Computed values

Crystal & Space group & System & Method & Result & measured \\
\hline
CoNiSn2 & Pnnm & - & PBEsol & volume 16.6 A^3/atom & - \\
wurtzite ZnSe & P63mc & +1.5% biaxial strain in the (0001) plane, other dimensions held & PBEsol & hole effective mass (harmonic mean over directions) 0.231 m_0; elastic strain energy 4.295 meV atom⁻¹; direction-averaged in-plane stress σip (positive for tension) 2.175 GPa & unstrained ZnSe (F-43m): hole mass 0.6 m_e (density-of-states) \\
cubic perovskite STO & - & +1% [001] uniaxial strain & PBEsol+U & elastic strain energy 1.012 meV atom⁻¹; uniaxial tensile stress (negative in compression) 2.932 GPa & - \\
BiBr3 & P6322 & - & GLLB-SC & hole effective mass (harmonic mean over directions) 1.815 m_0 & - \\